Computed values

Compound  Space group  Case  experiment  Functional  Remark  Result
FeS  P4/nmm  sheet, 2 layers  -  rev-vdW-DF2  doubtful  cleaving energy 0.4 J m-2
stishovite (silicon(IV) oxide)  P4₂/mnm, #136  N_O, 1 of 16 replaced  -  LDA  -  M_tot per cell 1 Bohr magnetons; largest local spin magnetic moment μ_spin 0.505 Bohr magnetons
TaGe₂ (tantalum digermanide)  P6₂22, #180  -  a = 4.958, c = 6.751 Å (CrSi2 type), density 11.392 g/cm³ (CrSi2 type, X-ray density)  GGA-PBEsol  -  length of lattice vector a 4.942 Å; unit-cell edge length c 6.730 Å; mass density 11.42 g cm⁻³; mean distance to the closest neighbouring atom 2.652 Å; min. internuclear distance 2.646 Å
ordered CaSn₀.₅Ge₀.₅  Amm2, #38  -  -  GGA-PBE  -  density of electronic states g(E) within roughly 0.2 eV on either side of the Fermi level 0.468 states/eV per atom; avg. Fermi velocity v_F 4.239 10⁵ m/s
BiSeCl (bismuth selenide chloride)  Pnma, #62  -  -  HSE06@PBE  -  calculated VBM–CBM gap 2.2 eV
Mg₄PdZn  C2/m, #12  -  -  GGA-PBE  -  volume per atom 19 Å3/atom
PbAs₂Se₂Te₂  R3̄m, #166  ultrathin sheet, 1L  -  rVV10  -  mean distance to the closest neighbouring atom 2.909 Å; vertical distance between the top and bottom atoms 10.47 Å; length of lattice vector a 4.120 Å
PdNiSi₂  Pmn2₁, #31  (010) slab, d_slab = 16.1 Å  -  GGA-PBEsol  -  surface formation energy 2.0 J m-2
stannite copper cadmium tin selenide  I4̄2m, #121  In_Sn, 1 of 4 replaced  -  GGA-PBEsol  -  length of lattice vector a 5.781 Å; unit-cell edge length c 11.49 Å; average nearest-neighbor distance at the 4-coordinate dopant site 2.592 Å; ΔV_atom/V_atom -0.209 %
CdMgAl4O8  F-43m  -  -  SevenNet-0 (machine-learned potential)  -  incompressibility 176 GPa
ordered In₀.₇₅Ga₀.₂₅Se  Cm, #8  ultrathin sheet, 1L  -  revPBE+D3(BJ)  doubtful  conduction band minimum below the vacuum level 4.3 eV
MoRu₃  P6₃/mmc, #194  v_Mo⁰, molybdenum-rich, 24 atoms/cell  -  r²SCAN  -  formation energy 3.3 eV
ordered In₀.₅Al₀.₅N  Pmn2₁, #31  (100) slab, d_slab = 6.6 Å  -  GGA-PBEsol  -  conduction band minimum below the vacuum level 4.3 eV
diamond-cubic Ge  Fd-3m  (311) surface, 8.7 Å film, hydrogen-capped  -  GGA-PBEsol  -  VBM depth below vacuum 4.7 eV
hcp Pb  P63/mmc  -  -  GGA-PBEsol  -  density of electronic states g(E) within roughly 0.2 eV on either side of the Fermi level 0.548 states/eV per atom; avg. Fermi velocity v_F 10.42 10⁵ m/s
HfTiN  Cmmm, #65  (010) slab, d_slab = 11.2 Å  -  r²SCAN  -  density of electronic states g(E) within roughly 0.2 eV on either side of the Fermi level 0.765 states/eV per atom